r2SCAN+rVV10 run on polar o-HfO2 with 6.25% of the cations replaced by Ti, film orientation (001), biaxial strain -3%, one Hf30Ti2O64 SQS, switching path: uniform, via Pbcm, oxygen through the cation planes (remark: this method missed its lab check; real films switch at far lower fields) finished: intrinsic switching field from the maximum slope of the energy path, forward = 18.2 MV/cm, ideal coercive field from the steepest point of the switching energy profile, backward = 18.2 MV/cm